Simulation summary

[DFT-PBEsol] tetragonal VCr₅Pd₂ (P4̄m2): longitudinal speed of sound in a polycrystal = 6.225 km/s, transverse speed of sound in a polycrystal = 2.814 km/s, elastic Debye temperature = 408.7 K
[DFT-r2SCAN] TiS₂, Te atom occupying a S lattice site in a sheet, substitution level 1/24: lattice constant a = 3.439 Å, height between the outermost atoms = 3.271 Å, mean distance from the doped site to its 3 nearest neighbours = 2.794 Å, change in area per atom = 0.808 %
[HISS] cubic BeO (F4̄3m): theoretical smallest direct gap = 10.89 eV; vs experiment: BeO (P63mc): band gap = 10.6 eV
[DFT-PBEsol] monoclinic Ca₃Pt₇Al₂ (C2/m), neutral Pt monovacancy (7-fold site), 36-site supercell: density of states within about 0.4 eV of the Fermi level = 0.440 states/eV per atom